Simulation summary

Mo (Im-3m), cleavage through a sheet of S on Mo sites in the (100) plane, 2.52 S per nm² or 1 per 4 primitive cells of the plane, neutral cell, cut between atomic planes 1.58 Å apart
functional: DFT (r2SCAN)
remark: r2SCAN probably overstates the clean faces' magnetism
traction at a rigid opening displacement of 2.2 Å: 10.3 GPa

MoSi2 (I4/mmm), cleavage through a sheet of W on Mo sites in the (001) plane, C11b structure, 2.44 W per nm² or 1 per 4 primitive cells of the plane, neutral cell, cut between atomic planes 1.33 Å apart, with Si outermost on both sides
functional: DFT (r2SCAN)
traction at a rigid opening displacement of 0.25 Å: 27.6 GPa
traction at a rigid opening displacement of 0.45 Å: 34.8 GPa
traction at a rigid opening displacement of 0.58 Å: 35.7 GPa
traction at a rigid opening displacement of 0.65 Å: 35.4 GPa
traction at a rigid opening displacement of 0.9 Å: 32.1 GPa
traction at a rigid opening displacement of 1.4 Å: 18.9 GPa